formula  space group  case  theory  remark  result
4H-carborundum  P63mc, no. 186  substitutional Pd impurity at the C site, 4H polytype, hexagonal (h) C site, neutral, averaged over directions  r2SCAN + T-matrix and Boltzmann transport  this method missed its lab check; rough, as it's largely extrapolated to long waves  phononic thermal conductivity at 300 K with 1 × 10²¹ defects per cubic centimetre 45.4 W/m-K
zinc-blende aluminium antimonide  -  Mg at an interstitial site, charge +2, no free-carrier scattering, 1e20 defects/cm³  r2SCAN + T-matrix and Boltzmann transport  this method missed its lab check on dopants that give free carriers; the defect's scattering is probably a little low  lattice thermal conductivity (T = 300 K, boundary mean free path Λb = 20 nm) 4.64 W/m-K; lattice thermal conductivity (T = 300 K, boundary mean free path Λb = 100 nm) 10.8 W/m-K; lattice thermal conductivity (T = 300 K, boundary mean free path Λb = 1000 nm) 23.1 W/m-K
rhombohedral IGZO  R3m, no. 160  substitutional Mn impurity at the Zn site, ordered model, charge +3, 2 unpaired electrons, no free-carrier scattering, 1e20 defects/cm³  PBEsol (partly with r2SCAN force constants) + T-matrix and Boltzmann transport  the same calculation in r2SCAN missed its lab check on dopants that give free carriers; the defect's scattering is probably a little low; leaves out scattering by the defect's spin or reorientation; the real, disordered material conducts heat much less well  lattice thermal conductivity perpendicular to the c axis at 300 K 17.7 W/m-K; c-axis lattice thermal conductivity κL at 300 K 12.5 W/m-K
cubic carbon  Fd-3m, no. 227  substitutional Co impurity, charge -2, 3 unpaired electrons, no free-carrier scattering  r2SCAN + T-matrix and Boltzmann transport  this method missed its lab check on dopants that give free carriers; leaves out scattering by the defect's spin or reorientation; rough, as it's largely extrapolated to long waves  phononic thermal conductivity at 300 K with 1 × 10²¹ defects per cubic centimetre 179 W/m-K
α-gallium sesquioxide  R-3c, no. 167  substitutional La impurity at the Ga site, neutral, La relaxed off the site, 1e20 defects/cm³  PBEsol (partly with r2SCAN force constants) + T-matrix and Boltzmann transport  the same calculation in r2SCAN missed its lab check; the change in the bonds probably reaches beyond the atoms calculated  lattice thermal conductivity perpendicular to the c axis at 300 K 12.6 W/m-K; c-axis lattice thermal conductivity κL at 300 K 12.6 W/m-K
wurtzite ZnO  P63mc  Pb on Zn's site, neutral, 1e20 defects/cm³, averaged over directions  r2SCAN + T-matrix and Boltzmann transport  this method missed its lab check  lattice thermal conductivity (T = 300 K, boundary mean free path Λb = 20 nm) 9.05 W/m-K; lattice thermal conductivity (T = 300 K, boundary mean free path Λb = 100 nm) 15.1 W/m-K; lattice thermal conductivity (T = 300 K, boundary mean free path Λb = 1000 nm) 20.2 W/m-K
w-aluminium nitride  -  Pt at an interstitial site, neutral, 1e20 defects/cm³  r2SCAN + T-matrix and Boltzmann transport  this method missed its lab check  lattice thermal conductivity perpendicular to the c axis at 300 K 72.0 W/m-K; c-axis lattice thermal conductivity κL at 300 K 82.5 W/m-K
rutile tin(IV) oxide  P42/mnm, no. 136  substitutional Mg impurity at the Sn site, charge -1, 1 unpaired electron, no free-carrier scattering, 1e20 defects/cm³, averaged over directions  r2SCAN + T-matrix and Boltzmann transport  this method missed its lab check on dopants that give free carriers; the defect's scattering is probably a little low; leaves out scattering by the defect's spin or reorientation; the change in the bonds probably reaches beyond the atoms calculated; sensitive to a small gap between the defect's levels  lattice thermal conductivity (T = 300 K, boundary mean free path Λb = 20 nm) 9.64 W/m-K; lattice thermal conductivity (T = 300 K, boundary mean free path Λb = 100 nm) 16.5 W/m-K; lattice thermal conductivity (T = 300 K, boundary mean free path Λb = 1000 nm) 25.1 W/m-K
beta-trisilicon tetranitride  -  substitutional As impurity at the N site, 6h N site, charge -2, As relaxed off the site, no free-carrier scattering, 1e20 defects/cm³, averaged over directions  HSE06 (partly with r2SCAN force constants) + T-matrix and Boltzmann transport  the same calculation in r2SCAN missed its lab check on dopants that give free carriers; may not be converged in the phonon mesh; this method makes the pure crystal's conductivity far too high  lattice thermal conductivity at 300 K with defect scattering from the mass difference only 99.7 W/m-K
baddeleyite-type hafnium(IV) oxide  -  substitutional As impurity at the O site, threefold O site, charge +5, As relaxed off the site, like an interstitial beside a vacancy, no free-carrier scattering, 1e20 defects/cm³, axes a < b < c  r2SCAN + T-matrix and Boltzmann transport  this method missed its lab check on dopants that give free carriers; the defect's scattering is probably a little low; the host's anharmonic force constants fit less well than usual  κph (∥ a, 300 K) 8.60 W/m-K; phonon thermal conductivity in the b direction at 300 K 9.05 W/m-K; κph (⊥ ab, T = 300 K) 7.53 W/m-K